Calculated properties

1. Ru(0001), with a quarter layer of O in hcp hollows (2×2), Cl atom (bonded to Ta; one of 2 alike) of intact adsorbed TaCl5, coverage 0.99 per nm²: r2SCAN ΔSCF on r2SCAN+rVV10 geometries (remark: not checked against measurements) Cl 2p3/2 CLS w.r.t. Ta-bound Cl in TaCl5(g) (heavy-neighbour distance 2.27 Å, adsorbate-free surface WF added) -3.14 eV, initial-state part of the Cl 2p3/2 shift (relative to Cl bonded to Ta in gaseous TaCl5, 2.27 Å from its heavy neighbour, after adding the adsorbate-free surface's work function) -1.08 eV, final-state (screening) part of the Cl 2p3/2 shift (relative to Cl bonded to Ta in gaseous TaCl5, 2.27 Å from its heavy neighbour, after adding the adsorbate-free surface's work function) -2.06 eV
2. vitreous HfO2, reaction Hf-O + HF → Hf-F + H-O of one molecule with one Hf-O bond, mean from a sample of 3 typical bonds: rev-vdW-DF2 on r2SCAN+rVV10 geometries (remark: the same calculation in r2SCAN+rVV10 missed its lab check on reaction energies; a learned potential made the glass; the search is unsure in glasses with a metal; many such bonds gave no path; at some sites the attacked bond doesn't fully break) reaction energy ΔE referenced to the isolated molecule and the bare glass, negative if favorable 0.14 eV
3. amorphous Si3N4 with 4.3 F and 4.3 NH per nm², etch step (*N)3SiF + COF2(g) → (*N)2SiF2 + *N(COF) (COF2 breaking the Si-N back bond), at the Si that starts bonded to F at 1.58, N at 1.73, N at 1.77 and N at 1.80 Å, whose 1.77 Å bond breaks, 1.16 nm² cell: transition-state theory on HSE06-D3(BJ)//r2SCAN+rVV10 (remark: r2SCAN+rVV10 missed its lab check on barriers; its edge-sharing tetrahedra may be unusually reactive; one patch of a glass that a learned potential made; one site of one small amorphous model; the surface is metastable, as it has a lower form) log₁₀ of the barrier-crossing rate (s⁻¹ per free site) from the gas phase at 25 °C and 1 Torr -13.8, log₁₀ of the barrier-crossing rate (s⁻¹ per free site) from the gas phase at 250 °C and 1 Torr -7.9, log₁₀ of the barrier-crossing rate (s⁻¹ per free site) from the gas phase at 600 °C and 1 Torr -4.5, log₁₀ of the surface reaction rate constant k (s⁻¹) from the adsorbed state at 25 °C -8.1, log₁₀ of the surface reaction rate constant k (s⁻¹) from the adsorbed state at 250 °C 1.0, log₁₀ of the surface reaction rate constant k (s⁻¹) from the adsorbed state at 600 °C 5.8
4. clean (110) surface of molybdenum, Si atom (in SiH3; bonded to 3 H, and to 3 Mo of the surface) of the adsorbed product of the step SiH4 → SiH3* + H*, adsorbed at an areal density of 0.89/nm²: PBEsol ΔSCF on r2SCAN+rVV10 geometries (remark: its lab check passed, but had no case like this; the product may have lower forms) Si 2p3/2 BE (vs. EF, one-point calibration to experiment) 99.78 eV
5. an isolated pair of neutral Fe and Hg atoms, lowest electronic state found, relative to the separate atoms: scalar-relativistic LDA (remark: not checked against measurements) two-body interaction energy at 0.35 Å separation 7454.1 eV, two-body interaction energy at 0.4 Å separation 5062.4 eV, two-body interaction energy at 0.45 Å separation 3562.5 eV, two-body interaction energy at 0.5 Å separation 2574.3 eV, two-body interaction energy at 0.6 Å separation 1384.9 eV, two-body interaction energy at 0.7 Å separation 763.9 eV
6. a-InGaZnO4 at a low density of 5.53 g/cm³, Zn atom (bonded to 4 O; 3.31 Å from the defect) at an O vacancy holding one H (charge +1; as H on metal; the missing O was bonded to 3 In and 1 Zn; nearest metals In at 1.8 Å, In at 2.5 Å, In at 2.8 Å, In at 2.9 Å and Zn at 3.0 Å): LAK on r2SCAN geometries (remark: such values missed their lab check; a learned potential made the glass) nuclear quadrupole coupling constant C_Q of ⁶⁷Zn -25.6 MHz
7. In-Ga-Zn oxide (amorphous, 2:2:1 metal atomic ratio), O atom (bonded to 2 In and 1 Ga; 3.18 Å from the defect) at interstitial H (charge +1; as a hydroxyl; nearest metals Zn at 2.4 Å, Zn at 2.4 Å, In at 2.7 Å, In at 3.4 Å and Ga at 3.5 Å): r²SCAN (remark: such values missed their lab check; a learned potential made the glass) ¹⁷O C_Q 4.47 MHz, asymmetry parameter η of the electric field gradient tensor 0.06
8. hydroxylated monoclinic ZrO2(-111), with 4.5 bridging OH per nm², reaction O-H* + Hf(NEtMe)4 → O-Hf(NEtMe)3* + HNEtMe (Hf(NEtMe)4 = tetrakis(ethylmethylamido)hafnium), 1.33 nm² cell, gas at 10 Pa: transition-state theory on rev-vdW-DF2//r2SCAN+rVV10 (remark: this method missed its lab check on sticking probabilities; includes a rearrangement of the surface; with estimated vibrations) log10(k/s⁻¹) from the adsorbed state at 250 °C 11.3
9. a-SiO2 with an OH site density of 4.1 sites/nm², inhibitor layer of aniline (bound by aniline + OH* → C6H6N* + H2O), slab cell with a surface area of 1.45 nm²: r2SCAN+rVV10 (remark: this method missed its lab check on layers' densities and losses; one patch of a glass that a learned potential made; the slab has a lower form; this layer may not form) differential reaction energy per molecule between coverages of 0 and 0.7 nm⁻² 0.11 eV, differential reaction energy per molecule between coverages of 0.7 and 1.4 nm⁻² 0.14 eV, differential reaction energy per molecule between coverages of 1.4 and 2.1 nm⁻² 0.16 eV, differential reaction energy per molecule between coverages of 2.1 and 2.8 nm⁻² 0.30 eV
10. LuNiGa2 (Cmcm), r2SCAN structure, axes a < c < b: HSE06 + Boltzmann transport with a constant mean free path (remark: not checked against measurements) Δρ⊥/ρ0 (orbital, averaged over three axes, Bλ = 100 T·nm) 1.5 %, Δρ⊥/ρ0 (orbital, averaged over three axes, Bλ = 1000 T·nm) 29 %, longitudinal orbital MR (three-axis average, field × mean free path = 100 T nm) 0.40 %, longitudinal orbital MR (three-axis average, field × mean free path = 1000 T nm) 9.2 %
11. gas-phase dissociative ionization e⁻ + MoCp(OH) → MoCp⁺ + OH + 2 e⁻: B2GP-PLYP-D3(BJ)//ωB97X-D3(BJ) (remark: not checked against measurements) reaction threshold energy from thermochemistry at 0 K 11.15 eV
12. bare copper(111), reaction HfCl4 → HfCl3* + Cl* at a full inhibitor layer of 1,2,4-triazole (bound by triazole → C2H2N3* + ½ H2; 5.4 per nm²), 1.48 nm² slab cell, gas phase at 10 Pa: transition-state theory on r2SCAN+rVV10 (remark: not checked against measurements; from a constrained structure, not a true saddle; the inhibitors move aside, over an unknown barrier; the product can fall back, so it assumes a further step that takes 1 s; with estimated vibrations) log10(r_net / s⁻¹) per site at 150 °C, competing reactions neglected 3.3, log10(r_net / s⁻¹) per site at 250 °C, competing reactions neglected 2.8, log10(r_net / s⁻¹) per site at 350 °C, competing reactions neglected 2.3